DFT results

rhombohedral Fr₃Rb₂AuSb₂ [#166] by r²SCAN+rVV10 -> nearest-neighbour bond length d(Au–Sb) 2.67 Å, nearest-neighbour bond length d(Rb–Sb) 3.72 Å, nearest-neighbour bond length d(Fr–Au) 3.76 Å, nearest-neighbour bond length d(Fr–Rb) 3.95 Å
monoclinic CrRu₂ [#12] by r2SCAN meta-GGA -> nearest-neighbour bond length d(Cr–Ru) 2.58 Å, dNN(Ru–Ru) 2.62 Å
monoclinic Ba₂AlS₄ [#11] by r²SCAN+rVV10 -> nearest-neighbour bond length d(Al–S) 2.21 Å, nearest-neighbour bond length d(Ba–S) 3.09 Å
K3Np2HfS6 [C2/m] by r²SCAN+rVV10 -> nearest-neighbour bond length d(Hf–S) 2.61 Å, nearest-neighbour bond length d(Np–S) 2.81 Å, nearest-neighbour bond length d(K–S) 3.09 Å
orthorhombic MnPd₅Cu₆ [#71] by r2SCAN meta-GGA -> nearest-neighbour bond length d(Pd–Cu) 2.57 Å, nearest-neighbour bond length d(Mn–Cu) 2.63 Å
rhombohedral Ba₃Mn₂IrO₉ [#166] by r²SCAN+U -> nearest-neighbour bond length d(Mn–O) 1.92 Å, nearest-neighbour bond length d(Ir–O) 2.00 Å, nearest-neighbour bond length d(Ba–O) 2.84 Å
tetragonal Ca₂InAl [#123] by r2SCAN meta-GGA -> nearest-neighbour bond length d(Ca–Al) 3.27 Å, nearest-neighbour bond length d(Ca–In) 3.27 Å
TlCrBr2F [P4/mmm] by r²SCAN+U+rVV10 -> nearest-neighbour bond length d(Cr–F) 1.96 Å, nearest-neighbour bond length d(Cr–Br) 2.74 Å, nearest-neighbour bond length d(Tl–Br) 3.36 Å
monoclinic C₃H₈AgN₅O₂ [#4] by r²SCAN+rVV10 -> nearest-neighbour bond length d(N–H) 1.01 Å, nearest-neighbour bond length d(C–N) 1.16 Å, nearest-neighbour bond length d(C–O) 1.25 Å, nearest-neighbour bond length d(O–N) 1.28 Å, nearest-neighbour bond length d(Ag–N) 2.13 Å
orthorhombic La₆RuZn₂ [#38] by r2SCAN meta-GGA -> nearest-neighbour bond length d(La–Ru) 2.78 Å, nearest-neighbour bond length d(La–Zn) 3.27 Å
triclinic Li₂HgPdBr₆ [#1] by r²SCAN+rVV10 -> nearest-neighbour bond length d(Pd–Br) 2.45 Å, nearest-neighbour bond length d(Hg–Br) 2.50 Å, nearest-neighbour bond length d(Li–Br) 2.59 Å
hexagonal YMn₆Sn₄Ge₂ [#191] by r2SCAN meta-GGA -> nearest-neighbour bond length d(Mn–Ge) 2.58 Å, nearest-neighbour bond length d(Mn–Sn) 2.86 Å, dNN(Sn–Sn) 2.86 Å, nearest-neighbour bond length d(Y–Sn) 2.97 Å